DFT results

Experiment gives NbO2 (I41/a) a formation enthalpy of -796.2 kJ/mol, or -2.751 eV/atom (298 K). Calculations on NbO2 [I4/mmm] with SevenNet-0 (machine-learned potential) yield a formation energy of -2.4 eV/atom.

With MACE-MPA-0 (machine-learned potential), we obtain for orthorhombic MgZnSiO4 [I212121] a formation energy of -2.6 eV/atom.

With PBEsol, we obtain for trigonal ordered ZnS0.25Se0.25Te0.5 [P3m1] a formation energy of -0.5 eV/atom.

With r2SCAN, we obtain for Ge6SiO8 [P63mc] (remark: doubtful: it includes the strain energy of another functional's geometry) a formation energy of -1.6 eV/atom.

Calculations on orthorhombic Zr3N2O3 [Cmc21] with PBEsol yield a formation energy of -2.7 eV/atom.

Calculations on TiSiO4 [P21/c] with MACE-MPA-0 (machine-learned potential) yield a formation energy of -2.9 eV/atom.

With LDA, we obtain for tetragonal zirconium orthogermanate (ZrGeO4) [P-4m2] a formation energy of -2.7 eV/atom.

With PBE, we obtain for orthorhombic TiVMn [Imma] a formation energy of -0.2 eV/atom.

Calculations on CsSi [Cmcm] with PBEsol yield a formation energy of 0.0 eV/atom.

Calculations on monoclinic ordered Ge0.5Sn0.5O [P21/m] with rev-vdW-DF2 yield a formation energy of -1.3 eV/atom.

Calculations on monoclinic ordered MgS0.25Se0.75 [Pm] with LDA (remark: doubtful: it includes the strain energy of another functional's geometry) yield a formation energy of -1.3 eV/atom.

With LDA, we obtain for cubic MnPtAgAl [F-43m] a formation energy of -0.2 eV/atom.

Calculations on monoclinic ordered Ge0.5Si0.5O2 [P21] with MACE-MPA-0+D3(BJ) (machine-learned potential) yield a formation energy of -2.4 eV/atom.

Calculations on monoclinic LuGaO3 [C2/m] with r2SCAN (remark: doubtful: it includes the strain energy of another functional's geometry) yield a formation energy of -2.9 eV/atom.

Calculations on hexagonal SnVS2Se2 [P-6m2] with r²SCAN+rVV10 (remark: doubtful: it includes the strain energy of another functional's geometry) yield a formation energy of -0.4 eV/atom.

With PW91, we obtain for tetragonal tungsten(VI) sulfide (WS3) [P4/ncc] (remark: doubtful: it includes the strain energy of another functional's geometry) a formation energy of -0.4 eV/atom.

With LDA, we obtain for YAgZnP2 [P3m1] a formation energy of -0.7 eV/atom.

With PBEsol, we obtain for GeAl2O4 [Fd-3m] a formation energy of -2.4 eV/atom.

With PBEsol, we obtain for rhombohedral RhCo [R-3m] a formation energy of 0.1 eV/atom.

With PBEsol, we obtain for rhombohedral ordered Mg0.5Zn0.5GeO3 [R3] a formation energy of -1.9 eV/atom.

With PBEsol, we obtain for TaNb4P5 [C2/m] a formation energy of -0.7 eV/atom.

Calculations on monoclinic ordered Sn0.375Si0.625 [Cm] with PBEsol yield a formation energy of 0.2 eV/atom.

Calculations on Cr4AlPbC2 [P-6m2] with PBE (remark: doubtful: it includes the strain energy of another functional's geometry) yield a formation energy of 0.1 eV/atom.

Calculations on orthorhombic ScBP2 [Amm2] with PBE (remark: doubtful: it includes the strain energy of another functional's geometry) yield a formation energy of -0.4 eV/atom.

With PBE+D3(BJ), we obtain for monoclinic RePt3S6Se2 [P2/m] a formation energy of -0.3 eV/atom.

Calculations on Na2FeCoAs2 [P-4m2] with PBE yield a formation energy of -0.3 eV/atom.

With rVV10, we obtain for trigonal TiTaSe4 [P-3m1] (remark: doubtful: it includes the strain energy of another functional's geometry) a formation energy of -0.9 eV/atom.

Calculations on cubic Zr2SiN4 [Fd-3m] with MACE-MPA-0 (machine-learned potential) yield a formation energy of -1.2 eV/atom.

When GeTe (R3m) is measured, the formation enthalpy is -7.8 kcal/mol (298 K). With PBEsol, we obtain for hexagonal germanium(II) telluride (GeTe) [P-6m2] a formation energy of 0.1 eV/atom.

Calculations on trigonal GeBi2Ga2S7 [P-3m1] with PET-OMAD-S (machine-learned potential) (remark: doubtful: it includes the strain energy of another functional's geometry) yield a formation energy of -0.4 eV/atom.

Calculations on monoclinic InAgO [C2/m] with PBE yield a formation energy of -0.4 eV/atom.

With r2SCAN, we obtain for MgCdPb2O4 [I4mm] (remark: doubtful: it includes the strain energy of another functional's geometry) a formation energy of -1.5 eV/atom.